DFT results

- otherwise clean Si0.75Ge0.25(001)-2×1, strained to the lattice of Si (−1.0%), reaction Cl* + H* → HCl(g) (recombinative desorption) at neighbouring atoms of two dimers in one row (Ge-Cl and Ge-H), 2.36 nm² cell: HSE06-D3(BJ)//r2SCAN+rVV10 (remark: r2SCAN+rVV10 missed its lab check on barriers; one random arrangement of the alloy; the saddle may be that of another motion) activation energy 1.33 eV, backward barrier from the adsorbed products 0.12 eV, effective energy barrier including the desorption step (largest climb from any state to any later state) 1.68 eV
- bare TiSi2 (C54) (001), reaction Hacac → acac* + H* (by O-H scission; Hacac = acetylacetone (enol)), in-plane cell area 1.57 nm²: r2SCAN+rVV10 (remark: this method missed its lab check on barriers; other bonds change too; the slab has a lower form) activation energy from the adsorbed state 0.89 eV, energy of the transition state with respect to the separated reactants -1.56 eV